Task: estimate the DD-r²SCAN result for N on O's site in wurtzite ZnO (P63mc) (net spin 2 μB at charge +3 and 1 μB at charge +2) (remark: one charge is never the lowest (negative U); such barriers missed their lab check, and real ones can be far lower).
Answer: Marcus barrier for electron capture in charge state +3 0.09 eV, classical thermal barrier for hole capture from the 1D configuration-coordinate model, starting charge state +2 0.00 eV and Marcus barrier height for hole trapping at the defect with charge +2 0.00 eV

Q: What does r²SCAN + Landauer transport give for an interstitial O atom at the 48.9° asymmetric Σ51 grain boundary (1 -4 0)/(-10 -2 7) of bcc Mo (number 23 of 121 candidate sites, most stable first, ranked by a machine-learned force field, solute areal density 0.81 nm⁻²) (remark: this method missed its lab check on pure metals' clean boundaries)?
A: The excess specific resistance relative to the clean boundary is 0.023 fΩ m², the area-normalized resistance is 1.04 fΩ m², the R̄ (incident from (1 -4 0) grain) is 56.9 %, the R̄ (incident from (-10 -2 7) grain) is 54.7 % and the areal Landauer conductance is 0.5359 ×10¹⁵ S/m².

Task: estimate the r²SCAN-D4//PBE0-D3(BJ) result for the gas-phase reaction B(NH2)3 → B(NH2)2 + NH2 (remark: not checked against measurements).
Answer: bond-breaking enthalpy at 298 K 487.5 kJ mol⁻¹

Q: What does CCSD(T)//ωB97X-D3(BJ) give for dissociative electron ionisation of an isolated IrF3(NH2) molecule giving neutral IrF2(NH2), F⁺ and 2 outgoing electrons (remark: not checked against measurements)?
A: The reaction threshold energy from thermochemistry at 0 K is 20.80 eV.

Task: estimate the DFT-r2SCAN result for an In atom (neighbours O at 2.15, 2.16, 2.19, 2.20 and 2.32 Å; nearest metal In at 3.09 Å; 2.14 Å from the defect) with the most spin in its sphere at an O vacancy (charge +1; the missing O was bonded to 4 In; nearest metals In at 2.1 Å, In at 2.2 Å, In at 2.3 Å, In at 2.7 Å and Ga at 3.6 Å) in non-crystalline In-Ga oxide of metal composition In:Ga = 2:1 (remark: not checked against measurements; a learned potential made the glass; this method's Ga and In couplings were 30 to 70% too small in two measured radicals; the isotropic part lacks core polarization; this form is never the stable one in HSE06).
Answer: isotropic hyperfine interaction with the indium-115 nucleus 1916 MHz, smallest-magnitude eigenvalue of the In-115 hyperfine matrix 1848 MHz, ¹¹⁵In A-tensor principal value (middle by absolute value) 1850 MHz and A_max(¹¹⁵In) (hyperfine principal value of largest magnitude) 2051 MHz

Task: estimate the PBEsol ΔSCF on r²SCAN+rVV10 geometries result for a Cl atom (in Cl4Si2; bonded to Si, and to Zr of the surface) of reacted Si2Cl6 (split into Cl4Si2 (on O and Zr) and 2 × Cl (on Zr)) on bare monoclinic ZrO2(-111) (coverage 0.75 per nm²) (remark: its lab check passed, but had no case like this; other products may be lower).
Answer: Cl 2p3/2 core-level binding energy (CLBE, from the surface's pre-adsorption vacuum level, aligned to one measured peak) 205.53 eV

Q: What does optB88-vdW//rev-vdW-DF2 give for Si2Cl6 adsorbed on Si-terminated CoSi2(111) precovered with 2.0 Co(Cp) per nm² (slab area 1.49 × 10⁻¹⁴ cm² per cell) (remark: the same calculation in rev-vdW-DF2 missed its lab check on clean surfaces; the clean surface's cell may differ in width)?
A: The adsorption energy penalty vs. the clean surface (positive = weaker binding) is -0.24 eV.

Q: What does DFT-PBEsol give for Pca2_1 ZrO2:(Y,Si) with 6.25% Y and 3.12% Si on the cation sublattice and 1.56% charge-compensating V_O on the O sublattice (unstressed, one Zr29Y2SiO63 special quasi-random structure, single-domain, long axis labelled 1, positive 3 along the polarization relative to the fluorite parent phase) (remark: not checked against measurements)?
A: The stiffness coefficient C11 is 318 GPa, the stiffness coefficient C22 is 355 GPa, the stiffness coefficient C33 is 355 GPa, the stiffness coefficient C23 is 123 GPa, the stiffness coefficient C13 is 110 GPa and the stiffness coefficient C12 is 131 GPa.